DFT results

crystal & symmetry & system & method & remark & result \\
\hline
orthorhombic VMn$_{2}$C & Pnma & double counting: fixed, bands: r2scan, kelvin: 600 & r²SCAN+DMFT at 600 K with a fixed double counting & - & magnetic ions' share of the states at the poorer edge of the gap by DMFT, taken as 0 if there is no gap or a wide band sets it 0.00 % \\
Sr3Cu2O4 & C2/m & - & r²SCAN & - & volume 15.6 Å³/atom \\
Fe3As4 & C2/m & - & r²SCAN+rVV10 & - & volume 14.6 Å³/atom \\
tetragonal HfCoPd$_{2}$ & P4/mmm & - & GGA-PBEsol & - & formation energy -0.59 eV/atom \\
tetragonal BaMg$_{2}$Fe$_{2}$Cu$_{2}$P$_{4}$ & I4mm & - & r²SCAN & - & volume 16.8 Å³/atom \\
MnFe6In3GaTiO18 & P3 & - & r²SCAN+U & the magnetic order is undecided & largest atomic moment 4.04 μB; magnetisation 0.18 T; lead of parallel spins over the best other order -166 meV per magnetic atom \\
rhombohedral GaHF$_{4}$ & R3c & - & r²SCAN+rVV10 & - & volume 10.2 Å³/atom \\
Bi2FeO5 & Pnnm & - & r²SCAN+U+rVV10 & - & formation energy -1.41 eV/atom \\
monoclinic Lu$_{2}$B$_{4}$O$_{9}$ & Pc & - & HSE & - & calculated band gap 6.93 eV \\
trigonal Bi$_{2}$B$_{9}$SeS$_{8}$ & P$\bar{3}$m1 & - & HSE & - & calculated band gap 0.50 eV \\
monoclinic LaCu$_{2}$InO$_{5}$ & Pc & - & r²SCAN & - & formation energy -1.81 eV/atom \\
CoZrRuO6 & P21/c & - & r²SCAN+U & - & net magnetic moment 0.00 μB/atom \\
cubic Nb$_{3}$Pd(111) & Pm$\bar{3}$n & - & r²SCAN & - & work function 3.82 eV \\
orthorhombic ZrSnGe & Cmcm & - & r²SCAN & - & density 6.87 g/cm³; energy above competing phases 96 meV/atom; cohesive energy 4.76 eV/atom; states at Fermi level 0.42 per eV per atom \\
monoclinic lithium tetraiodogallate(13$\bar{3}$) & P2$_{1}$/c & - & r²SCAN+rVV10 & perhaps lowered by a distortion & surface energy 0.14 J/m2 \\
Ba2Al2Se5 & Pbca & - & r²SCAN+rVV10 & - & net magnetic moment 0.00 μB/atom \\
defect chalcopyrite ZnGa2S4 & I-4 & - & r²SCAN & - & shear modulus 32 GPa; Young's modulus 79 GPa \\
monoclinic Ba$_{2}$SrAl$_{2}$N$_{4}$ & C2/c & - & r²SCAN & - & net magnetic moment 0.00 μB/atom \\
tetragonal indium monoselenide(100) & I4/m & - & r²SCAN+rVV10 & - & ionization energy 5.58 eV \\
trigonal Al$_{2}$SnAs$_{2}$ & P3 & - & r²SCAN+rVV10 & - & density 4.21 g/cm³; energy above competing phases 62 meV/atom; cohesive energy 3.84 eV/atom \\
trigonal SrYSnSb$_{3}$ & P$\bar{3}$m1 & - & r²SCAN & - & volume 31.9 Å³/atom \\
tetragonal CrIr & P4/mmm & - & r²SCAN & - & formation energy -0.24 eV/atom \\
monoclinic Li$_{8}$Mn$_{3}$Hf$_{4}$O$_{15}$ & Cm & - & r²SCAN+U, by a search for non-collinear orders & - & net moment with spins free to turn 0.00 μB per formula unit \\
TaOsAs & F-43m & (110) surface & r²SCAN & - & work function 4.16 eV \\